compound; space group; system; theory; remark; result; expt.
MgZn3Sn2O8; Imm2, #44; -; r2SCAN+D3(BJ); -; "calculated widest gap near the Fermi level 1.875 eV; calculated gap between filled and empty levels 1.875 eV"; -
Ga3Al2P2Sb3; R3m, #160; -; r2SCAN+SOC; doubtful: the average over energy may be far from the value at the Fermi level itself, and can even change the other way; density of states within about 0.4 eV of the Fermi level 0.026 states/eV per atom; -
La2Fe3CoAs2N2; Cm, #8; -; DFT-PBEsol; -; "density of states within about 0.4 eV of the Fermi level 0.820 states/eV per atom; largest spin moment on one atom 0.120 μB; energy of mixing from LaCo2AsN and LaFe2AsN in the Cmcm structure 1.743 meV/atom"; -
TaRu(010) slab; Cmmm, #65; 10.1 Å thin film; DFT-PBEsol; -; surface energy 3.17 J/m²; -
CaMn4Ge6(001) slab; I-42m, #121; 13.1 Å thin film; DFT-PBEsol; -; work function 4.97 eV; -
MoRu2; -; (0001) film, about 13 Å thick, with Fe for the outermost Ru; DFT-HSE06; -; magnetic moment 1.05 μB per atom; -
SrHOBr(11-20) slab; P6_3mc, #186; 4.1 Å thin film; DFT-HSE06; -; calculated band gap 5.50 eV; -
Al4As3Sb; I-42m, #121; -; DFT-r2SCAN; -; "lattice constant a 5.805 Å; lattice constant c 11.59 Å"; -
HfZrCuSi4; -; (001) film, about 7 Å thick (on the ordered crystal's own axes), with Ag for the outermost Cu; DFT-r2SCAN; -; density of states within about 0.2 eV of the Fermi level 0.347 states/eV per atom; -
Mg2Ir5ZnB2; P4/mbm, #127; -; BEEF-vdW; doubtful; density of states within about 0.4 eV of the Fermi level 0.367 states/eV per atom; -
Hf2ZnC; -; (10-10) surface slab, thickness: approx. 8 Å, indexing: ordered cell; DFT-HSE06; -; calculated band gap 0.00 eV; -
cubic zinc monosulfide; -; W_Zn, sublattice concentration 1/16; DD-PBE0; -; "calculated widest gap near the Fermi level 2.306 eV; calculated gap between filled and empty levels 1.181 eV"; undoped ZnS (β, F-43m): band gap = 3.6 eV (0 K)
akimotoite (MgSiO3); R-3; Hf substituting for Mg, 1 in 14; WC; doubtful: differences from other cells or methods may come from unequal k-meshes, smearings or other settings; largest spin moment on one atom 1.201 μB; -
Tl2SeI4; I4/mmm; neutral O interstitial, 28-atom cell, from the pure elements; DFT-PBEsol; -; formation energy -1.01 eV; -
TlPtAsO6; P312; (11-20) surface, 10.2 Å film; DFT-HSE06; -; calculated smallest direct gap 1.594 eV; -
La3TiAl2O9; Cmmm, #65; neutral Vac_Al, periodic cell with 30 atoms; DFT-HSE06; -; "density of states within about 0.4 eV of the Fermi level 0.000 states/eV per atom; net spin moment of the cell 1 μB; largest spin moment on one atom 0.645 μB"; -